Task: estimate the TASK result for a vacancy on the Ga site near the interface of SiO2 on both polar surfaces of GaN (in the GaN, 3.3 Å away from interface 1 with SiO2, gallium face (0001)) (remark: one site in one model; one charge is only metastable; a broken-symmetry spin state; the same calculation in HSE06 missed its lab check).
Answer: +1/0 trap level above the GaN valence band edge -0.09 eV